Simulation summary

Task: estimate the optB88-vdW//rev-vdW-DF2 result for the reaction (Cp)* → cyclo[CCHCHCHCH]* + H* on Ni-terminated δ-Ni2Si(100) (axes b < a < c) precovered with 15.3 Si per nm² (surface cell area 1.05 nm²) (remark: the same calculation in rev-vdW-DF2 missed its lab check on clean surfaces' barriers; the surface itself rearranges; the barrier may be too high, as the path starts above the reactants' lowest state).
Answer: transition-state energy relative to the adsorbed reactant 1.65 eV

Task: estimate the r²SCAN+rVV10//rev-vdW-DF2 result for the conversion of surface-bound H2O to surface-bound OH and one H adatom on Ir(211) with acac preadsorbed at an areal density of 1.6 nm⁻² (1.82 nm² cell, acac: acetylacetonate) (remark: the same calculation in rev-vdW-DF2 missed its lab check on clean surfaces' barriers; the layer rearranges into a lower form than its reference; the layer has a lower arrangement that the search missed; counts from the reactant's rearranged layer; the top may be too high, as its layer is in a higher form than the reactant's; the search may have missed a lower arrangement of the layer).
Answer: transition-state energy relative to the adsorbed reactant 0.80 eV

Task: estimate the RPBE//rev-vdW-DF2 result for the reaction TiCpCl2* → TiCpCl* + Cl* on Si/Ti-terminated Ti5Si3(0001) (remark: the program warned about an electronic state; an adsorbate's ring lies on the surface, and has nearly left its metal).
Answer: transition-state energy relative to the adsorbed reactant 0.35 eV

Task: estimate the rev-vdW-DF2 result for SiICH3* dissociation to CH3* and SiI* on the silicon-terminated (021) surface of C49-phase TiSi2 (a < c < b setting) (remark: this method missed its lab check).
Answer: transition-state energy relative to the adsorbed reactant 1.24 eV

Q: What does optB88-vdW//rev-vdW-DF2 give for the reaction CoCp(CO)2* → CoCp(CO)* + CO* on Co/Si-terminated CoSi(100) precovered with 5.1 CH3 per nm² (surface cell area 1.56 nm²) (remark: the same calculation in rev-vdW-DF2 missed its lab check on clean surfaces' barriers)?
A: The transition-state energy relative to the adsorbed reactant is 1.08 eV, the energy of the activated complex relative to the reactant in the gas phase is -0.92 eV and the coverage-induced shift of the transition-state energy from its clean-surface value, both relative to the gas phase is 1.00 eV.

Q: What does r²SCAN+rVV10//rev-vdW-DF2 give for the reaction Ni(CH2CHCH2)(Cp)* → Ni(Cp)* + CH2CHCH2* on Si-terminated NiSi2(111) precovered with 15.6 Ni per nm² (1.15 nm² cell) (remark: the same calculation in rev-vdW-DF2 missed its lab check on clean surfaces' barriers; DFT didn't follow the whole path)?
A: The transition-state energy relative to the adsorbed reactant is 0.82 eV, the E_a,rev (from separately adsorbed products) is 1.13 eV and the energy of the activated complex relative to the reactant in the gas phase is -2.01 eV.

Task: estimate the r²SCAN+rVV10//rev-vdW-DF2 result for the reaction RhCp(CO)* → Rh(Cp)* + CO* on Rh(100) (remark: the same calculation in rev-vdW-DF2 missed its lab check; a ligand is bound by another atom than usual; an adsorbate's ring lies on the surface, and has nearly left its metal; the top lies below the separated reactants or products).
Answer: transition-state energy relative to the adsorbed reactant 0.12 eV

Task: estimate the RPBE//rev-vdW-DF2 result for CH2CCH2* → CH2CCH* + H*, Al/Cu-terminated η2-CuAl(001), axes b < c < a.
Answer: transition-state energy relative to the adsorbed reactant 1.78 eV and energy of the activated complex relative to the reactant in the gas phase 0.17 eV